Simulation summary

Compound	Space group	System	Theory	Remark	Surface energy [J m-2]
AlRe4Ta3 (116)	I4/mmm	-	DFT-PBEsol	-	3.4
pyrochlore Ca2O7Ru2 (211)	-	-	DFT-r2SCAN	may be polar	1.4
B2Ru2Y (110)	Fddd	-	DFT-r2SCAN	-	2.1
Ga2GeS2	P-3m1	(10-18) surface	r2SCAN+D4	perhaps lowered by a distortion	0.7
GaMn2Ni3 (20-21)	P6_3/mmc	-	DFT-r2SCAN	-	2.0
CuHfInS4 (001)	P4_122	-	r2SCAN+rVV10	-	0.7
LiIr4Al3	I4/mmm	(116) surface	r2SCAN+rVV10	-	2.9
Ru8Sn3Ti5 (210)	Pm-3m	-	r2SCAN+rVV10	may be polar	2.9
Gd2O2Se2V (0001)	R-3m	alternative slab cut	DFT-r2SCAN	may be polar	1.7
CaY2Ir2GeSi2	Cmcm	(041) surface	DFT-r2SCAN	-	1.2
La4Pd6O19	I23	(411) surface	DFT-r2SCAN	-	1.4
MnPdTe (110)	F-43m	-	DFT-r2SCAN	-	0.7
Mn4GeP	Pnma	(100) surface	DFT-r2SCAN	-	1.6
GeSn2Y3Zr2 (001)	Cmcm	-	DFT-r2SCAN	-	1.3
Ga5N7ZnZr (001)	P2_1	-	DFT-r2SCAN	-	1.6
Al3InN4 (110)	P-43m	-	DFT-r2SCAN	-	2.1